* thermal ALD of Ni2Si on Ni-terminated δ-Ni2Si(100) (axes b < a < c) from Ni(EtCp)2, then SiH2I2, doses: 10 Pa for 2 s then 100 Pa for 10 s, with 5 s purges: a mean-field microkinetic model on optB88-vdW//rev-vdW-DF2 (worse than guessing on published processes) (remark: this model missed its lab check; growth from the precursor alone may be false; the model has no sink for the precursor's carbon, so any that stays limits growth; some by-products' volatility is assumed; saturation is unsure, as dense layers rebuild the surface; unlimited, CVD-like growth from an endless supply of gas, off the film's composition, with solid C favoured; the amount may depend on the film's assumed reach; not yet steady) net Ni growth per cycle (400 °C) 38 atoms/nm², net Si growth per cycle (400 °C) 77 atoms/nm²
* thermal ALD, Ni(iPr-dad)2 → H₂O₂, Ni on Ni(111), doses: 10 Pa for 2 s then 100 Pa for 10 s, with 5 s purges, iPr-dad: 1,4-diisopropyl-1,4-diazabutadiene: a mean-field microkinetic model on rev-vdW-DF2 (worse than guessing on published processes) (remark: this model missed its lab check; may miss an oxide, with no Hubbard U; the model has no sink for the precursor's carbon, so any that stays limits growth; no growth of Ni, with solid C favoured; that may be false, as this functional puts deposition too far uphill) net Ni growth per cycle (100 °C) 0.00 atoms/nm², net Ni growth per cycle (200 °C) 0.070 atoms/nm²
* thermal ALD of NiSi on Ni/Si-terminated NiSi(010) (axes b < a < c) from NiCl₂, then Si₂H₆, doses: 10 Pa for 2 s then 100 Pa for 10 s, with 5 s purges: a mean-field microkinetic model on RPBE//rev-vdW-DF2 (worse than guessing on published processes) (remark: this model missed its lab check; growth may be false or begin too cold, as the functionals may put it too far downhill; growth from the precursor alone may be false; some by-products' volatility is assumed; saturation is unsure, as dense layers rebuild the surface; self-limited growth; the amount may depend on the film's assumed reach; the deposit may be partly another silicide or the metal) net Ni growth per cycle (300 °C) 14 atoms/nm², net Si growth per cycle (300 °C) 16 atoms/nm²